DFT results

compound & symmetry & case & method & remark & log10 diffusivity (m²/s, T = 100 °C) & log10 diffusivity (m²/s, T = 400 °C) & log10 diffusivity (m²/s, T = 800 °C) & activation energy for diffusion from the Arrhenius slope at 400 °C [eV] & log₁₀ of the diffusivity prefactor in m²/s at 400 °C \\
\hline
titanium trialuminide & I4/mmm & carbon interstitial migration, highest-D direction, nearly independent of orientation & r2SCAN + harmonic transition-state theory & not checked against measurements & -35.3 & -22.1 & -15.8 & 2.20 & -5.6 \\